crystal	system	functional	remark	out-of-plane polar cation–anion displacement δz in cation plane 7 [angstrom]	out-of-plane polar cation–anion displacement δz in cation plane 8 [angstrom]	out-of-plane polar cation–anion displacement δz in cation plane 9 [angstrom]	out-of-plane polar cation–anion displacement δz in cation plane 10 [angstrom]	out-of-plane polar cation–anion displacement δz in cation plane 11 [angstrom]	out-of-plane polar cation–anion displacement δz in cation plane 12 [angstrom]
shorted capacitor of tetragonal (P4mm) PbTiO3 (001) on SrO-ended SrRuO3(001) and under Ag(001)	17 cation planes, TiO2-terminated, cubic perovskite SrRuO3 and fcc Ag electrodes strained to the film, abrupt single-domain model, P down, planes numbered from the top interface	r2SCAN+rVV10	not checked against measurements; the top electrode is strained by up to 5.0%	0.25	0.31	0.25	0.31	0.25	0.31